r2SCAN run on SrZrV2O8 (C2/m, No. 12) finished: formation enthalpy = -3.1 eV per atom
r2SCAN run on LaY3Mg2 (P4/mmm) finished: formation enthalpy = -0.1 eV per atom
r2SCAN run on Ag2CrO4 (I-42m) finished: formation enthalpy = -1.1 eV per atom; vs observed: Ag2CrO4 (Pnma): formation enthalpy = -712 kJ/mol (298 K)
r2SCAN run on TlZnSbF6 (P3) finished: formation enthalpy = -2.3 eV per atom
r²SCAN+rVV10 run on K2CeHfS4 (P2/m) finished: formation enthalpy = -1.9 eV per atom
r2SCAN run on Dion–Jacobson rubidium lanthanum tantalate finished: formation enthalpy = -3.2 eV per atom
r2SCAN run on Rb2LaCu3F12 (R-3m, No. 166) finished: formation enthalpy = -2.7 eV per atom
r2SCAN run on Ni2IrZn (Pmm2, No. 25) finished: formation enthalpy = -0.1 eV per atom
r²SCAN+U+rVV10 run on TlVCl4 (I41/amd, No. 141) finished: formation enthalpy = -1.3 eV per atom
r²SCAN+rVV10 run on Cs2PdBr3F (Amm2, No. 38) finished: formation enthalpy = -1.6 eV per atom
r2SCAN run on SrHgAl (Imm2, No. 44) finished: formation enthalpy = -0.5 eV per atom
r²SCAN+U run on InVF6 (P-31c, No. 163) finished: formation enthalpy = -3.0 eV per atom
r2SCAN run on Sr3AlN3 (P21/c, No. 14) finished: formation enthalpy = -1.0 eV per atom
r2SCAN run on Ho5O4(TeO3)2Cl3 (C2/m, No. 12) finished: formation enthalpy = -2.9 eV per atom
r2SCAN run on Sr2Pt3ZnGa4 (P-4m2, No. 115) finished: formation enthalpy = -0.8 eV per atom
r²SCAN+U run on Na2CaNpBr8 (P2/m) finished: formation enthalpy = -1.8 eV per atom
r2SCAN run on Fe8RuS8 (Fm-3m, No. 225) finished: formation enthalpy = -0.5 eV per atom
r²SCAN+rVV10 run on Sr2CaPbSe4 (P2/m) finished: formation enthalpy = -1.9 eV per atom
r2SCAN run on BaAg3 (R-3m) finished: formation enthalpy = -0.2 eV per atom
r2SCAN run on NbV2Ru (P4/mmm, No. 123) finished: formation enthalpy = -0.2 eV per atom
r2SCAN run on WC-type hafnium monosulfide (P-6m2, No. 187) finished: formation enthalpy = -1.7 eV per atom
r2SCAN run on Bi2GeO5 (C2/c, No. 15) finished: formation enthalpy = -1.5 eV per atom
r²SCAN+rVV10 run on NaLiHgTe2 (C2/m, No. 12) finished: formation enthalpy = -0.7 eV per atom
r2SCAN run on TaCr3Al2C2 (P3m1, No. 156) finished: formation enthalpy = -0.2 eV per atom
r2SCAN run on RuTeSe (P21/c, No. 14) finished: formation enthalpy = -0.4 eV per atom
r²SCAN+rVV10 run on NH4AmHP3O10 (P-1, No. 2) finished: formation enthalpy = -2.0 eV per atom
r2SCAN run on KC4O2F2 (P2/c) finished: formation enthalpy = -1.1 eV per atom
r²SCAN+rVV10 run on C5H8O3S (P-1, No. 2) finished: formation enthalpy = -0.4 eV per atom
r2SCAN run on VPdPt14 (P4/mmm, No. 123) finished: formation enthalpy = -0.2 eV per atom
r2SCAN run on CrIr5P (P4/mmm) finished: formation enthalpy = -0.3 eV per atom
r2SCAN run on Cr3NiRh12 (P4/mmm) finished: formation enthalpy = -0.1 eV per atom
r²SCAN+U run on quadruple perovskite HoCu3Mn4O12 finished: formation enthalpy = -1.9 eV per atom